Crystal	Symmetry	Functional	Result
monoclinic HfH2SeS	#12	r2SCAN+D3(BJ)	average distance between Se and its 4 nearest neighbours 2.790 Å; average distance between S and its 4 nearest neighbours 2.664 Å
triclinic ZnCu2GeTe3Se	#1	r2SCAN meta-GGA	average distance between Se and its 4 nearest neighbours 2.442 Å
HgMg3TeSe3	Amm2	r2SCAN meta-GGA	average distance between Se and its 4 nearest neighbours 2.619 Å
monoclinic In2Ag2SeSTe2	#5	HSE06 hybrid DFT	average distance between Se and its 4 nearest neighbours 2.682 Å; average distance between S and its 4 nearest neighbours 2.552 Å
orthorhombic ordered PtSe0.5S0.5	#69	r2SCAN meta-GGA	average distance between Se and its 4 nearest neighbours 2.410 Å
monoclinic Ga2CuLiSe2S2	#5	HSE06 hybrid DFT	average distance between Se and its 4 nearest neighbours 2.447 Å; average distance between S and its 4 nearest neighbours 2.327 Å
Cd4Hg2S4TeSe	P1	HSE06 hybrid DFT	average distance between Se and its 4 nearest neighbours 2.669 Å
monoclinic AlAuSe2	#15	r2SCAN meta-GGA	average distance between Se and its 4 nearest neighbours 2.529 Å
orthorhombic LiNaCs2TeSe	#24	r2SCAN meta-GGA	average distance between Se and its 4 nearest neighbours 2.848 Å
monoclinic Hg2Li2Fr2Te3Se	#5	r2SCAN meta-GGA	average distance between Se and its 4 nearest neighbours 2.703 Å; average distance between Te and its 4 nearest neighbours 2.883 Å
In2LuAlSe2S4	P1	r2SCAN meta-GGA	average distance between Se and its 4 nearest neighbours 2.703 Å
orthorhombic GaInCu2Se2S2	#42	r2SCAN meta-GGA	average distance between Se and its 4 nearest neighbours 2.467 Å